| Crystal | Space group | System | Functional | Result |
|---|---|---|---|---|
| Ag2GaAlTe4 | I-4 | (101) surface, ending in Te over Al, from the bulk band edges | r²SCAN+rVV10 | electron affinity 4.12 eV |
| Bi<sub>2</sub>Cu<sub>2</sub>O<sub>2</sub>SeS | P4mm, no. 99 | neutral copper vacancy, under copper-rich conditions | DFT (r2SCAN) | energy of formation 0.17 eV |
| stannite copper zinc tin sulfide | - | (001)-oriented surface, top layer a half-occupied layer of Cu, then 2 S, from the bulk band edges | DFT (r2SCAN) | electron affinity 4.52 eV |
| TiNbFe4 | F-43m | (110) surface, ending in half a plane of Fe over TiNbFe2 | DFT (r2SCAN) | work function Φ 4.10 eV |
| K<sub>3</sub>YV<sub>2</sub>O<sub>8</sub> | P-3m1, no. 164 | (01-12)-oriented surface, top layer O, then KO | DFT (r2SCAN) | calculated surface bandgap E<sub>g</sub> 3.35 eV |
| Ba<sub>3</sub>NF<sub>3</sub> | P2<sub>1</sub>/m, no. 11 | self-trapped hole (STH) | DFT (r2SCAN) | energy gain upon self-trapping 0.48 eV; trap level above the valence band edge 1.12 eV; structural distortion energy ΔE<sub>dist</sub> 0.64 eV |
| BaFe<sub>2</sub>(P<sub>2</sub>O<sub>7</sub>)F<sub>2</sub> | Pmmn, no. 59 | (021)-oriented surface, top layer O (out of OF), then 2 O, F (out of OF) and P | r²SCAN+U | surface formation energy 0.68 J/m2 |
| BaSm2PtO5 | P4/mbm | (101) surface, ending in Sm over 2 O | DFT (r2SCAN) | change in distance of the outermost Sm atoms from the slab midplane on relaxation -0.27 Å |